DFT results

| Crystal | Space group | Case | Functional | Remark | Result |
|---|---|---|---|---|---|
| FrInO₂ | I4̄2d | [100] axis strained uniaxially by -1% | PET-MAD-S 1.6 (machine-learned potential) | - | strain energy per atom 0.326 meV/atom; uniaxial stress σ (positive in tension) -0.509 GPa |
| InGa3Te3Se | P3m1 | -1.5% biaxial strain in the (0001) plane | r2SCAN+D3(BJ) | - | strain energy per atom 4.140 meV/atom; mean in-plane stress σ∥ (positive = tensile) -1.497 GPa |
| Mn3Pt | Pm-3m | +3% biaxial strain in the (110) plane | PET-OMat-S (machine-learned potential) | - | strain energy per atom 25.33 meV/atom; mean in-plane stress σ∥ (positive = tensile) 9.213 GPa |
| SrPdO₃ | C2/m | +2% biaxial strain in (010), no Poisson relaxation | PET-OMAD-S (machine-learned potential) | - | strain energy per atom 8.159 meV/atom; mean in-plane stress σ∥ (positive = tensile) 4.654 GPa |
| GeSi₇ | P4̄3m | ε = +2.4% along [111], all other strain components zero | MACE-MPA-0 (machine-learned potential) | - | strain energy per atom 5.993 meV/atom; uniaxial stress σ (positive in tension) 3.764 GPa |
| Zn₂SSe | P3m1 | [0001] axis strained uniaxially by +0.75% | MACE-MPA-0 (machine-learned potential) | - | strain energy per atom 0.417 meV/atom; uniaxial stress σ (positive in tension) 0.806 GPa |
| Cu₂InAlS₄ | I4̄2m | [001] axis strained uniaxially by -4.5% | PET-OMAD-S (machine-learned potential) | - | strain energy per atom 5.499 meV/atom; uniaxial stress σ (positive in tension) -1.993 GPa |
| scrutinyite (PbO₂) | - | ε = +1% along [100], all other strain components zero | SCAN | - | strain energy per atom 1.221 meV/atom; uniaxial stress σ (positive in tension) 2.192 GPa |
| In3AlAs4 | P3m1 | -0.75% biaxial strain in the (0001) plane | r2SCAN+D3(BJ)-ATM | - | strain energy per atom 1.297 meV/atom; mean in-plane stress σ∥ (positive = tensile) -1.049 GPa |
| GaBNP | Pmc2₁ | ε = -3.6% along [100], all other strain components zero | PET-MAD-S 1.6+D3(BJ) (machine-learned potential) | - | strain energy per atom 15.92 meV/atom; uniaxial stress σ (positive in tension) -12.53 GPa |
| calcium titanate-type MgAl₂O₄ | - | [001] axis strained uniaxially by +1% | DFT-PBEsol | - | strain energy per atom 0.920 meV/atom; uniaxial stress σ (positive in tension) 3.406 GPa |
| ZnCd2Se3 | P3m1 | -3% uniaxial strain along [0001], other dimensions held | DFT-r2SCAN | - | strain energy per atom 7.375 meV/atom; uniaxial stress σ (positive in tension) -2.977 GPa |
| zincblende CdS | - | +3% biaxial strain in (111), no Poisson relaxation | DFT-PBEsol | - | strain energy per atom 17.00 meV/atom; mean in-plane stress σ∥ (positive = tensile) 3.737 GPa |
| BaO₂ | Cmcm | [010] axis strained uniaxially by -3.6% | DFT-PBEsol | - | strain energy per atom 0.332 meV/atom; uniaxial stress σ (positive in tension) -0.135 GPa |
| CaAu₂AgZn₂ | P3̄m1 | biaxial ε∥ = -1%, (0001) plane | BEEF-vdW | doubtful | strain energy per atom 1.339 meV/atom |
| Ag₃SbO₄ | P4̄3n | [110] axis strained uniaxially by +2% | DFT-HSE06 | - | strain energy per atom 0.316 meV/atom; uniaxial stress σ (positive in tension) 0.427 GPa |